r2SCAN run on amorphous InGaZnO4 (cooled at 3 K/ps), O atom (bonded to 1 In and 3 Zn; 3.65 Å from the defect) at interstitial H (charge +1; as a hydroxyl; nearest metals Ga at 2.5 Å, Zn at 2.7 Å, Zn at 2.7 Å, In at 2.8 Å and Zn at 2.8 Å) (remark: not checked against measurements; a learned potential made the glass; without the cell's charged background, about 0.2 eV higher per unit of positive charge; with the core hole its sign may differ) finished: initial-state O 1s binding-energy shift (relative to its element's mean in the defect-free film) = -0.35 eV, initial-state O 1s binding-energy shift (relative to the same atom without the defect) = 0.03 eV